[ωB97M-V/SMD//B3LYP-D4] second intermediate in the aqueous cleavage of the Ge-Ge bond of Ge(GeH3)(OH)2-GeH3 (a cluster model of germanium) by OH⁻ with N(CH3)4⁺, 3 further explicit waters, etchant at 1 mol/L, its parts already together, associative path; at this point: with the bond broken and a new group on the center: central Ge atomic charge (IAO) = 1.33 e, charge of the departing Ge atom in the intrinsic atomic orbital basis = -0.41 e
[CCSD(T)//PBE0-D3(BJ)] the gas-phase reaction Mg(NEtMe)2 + NH3 → Mg(NH2)(NEtMe) + HNEtMe (remark: not checked against measurements; the saddle lies below the separated products; the reactants first form a complex; the barrier from the reactants' complex may be much higher): enthalpy of activation at 298 K (one step, relative to separated reactants) = -53.2 kJ/mol
[ωB97M-V/SMD//B3LYP-D4 with 12 explicit outer waters] [Ca(C3H2O4)(H2O)7] in water, square antiprismatic, singlet, ligand bound by 1 carboxyl O; ligand, in any protonation state: malonate: total intrinsic atomic orbital (IAO) charge on the outer waters = -0.12 e
[B3LYP-D4/C-PCM] third transition state in the aqueous cleavage of the B-N bond of B(OH)2-NHB(NH2)2 (a cluster model of boron nitride) by F⁻, 3 further explicit waters, etchant at 1 mol/L, associative path; at this point: H transfer: B–N distance to the leaving group = 1.676 Å, absolute value of the imaginary frequency = 903 1/cm
[ωB97M-V//ωB97X-D3(BJ)] the gas-phase dissociation IF4⁺ → IF3⁺ + F (remark: not checked against measurements): dissociation energy at 0 K = 3.24 eV
[r²SCAN+rVV10] initially bare amorphous HfO2, after adsorbing 7.5 HBr per nm², removal of one surface atom as H2O(g), 1.20 nm² cell (remark: not checked against measurements; a rebuilt layer, which a real surface needn't reach; an upper bound; one patch of a glass that a learned potential made): removal energy at the easiest site found, with any ligands taken from the surface = 1.46 eV
[optB88-vdW//rev-vdW-DF2] conversion of one Ru(CH2CHCHCH2)(CO)3(g) with 4 O2(g) to Ru(s), releasing 4 CO2(g), 3 CO(g) and 3 H2(g) (remark: this method missed its lab check, putting depositions too far uphill): ΔE_rxn (electronic) = -13.62 eV, ΔG_rxn (200 °C, each gas at 1 bar) = -17.17 eV, ΔG_rxn (300 °C, each gas at 1 bar) = -17.79 eV, ΔG_rxn (400 °C, each gas at 1 bar) = -18.41 eV
[HSE06 hybrid DFT] Cl on an outer site of N in free-standing monolayer MoSi2N4 (remark: such values missed their lab check): transition level ε(0/−) measured from the VBM = 1.82 eV, transition level ε(0/−) measured down from the CBM = 0.47 eV, Fermi-level position of the 0/-1 charge-state transition, with the vacuum level as zero = -3.98 eV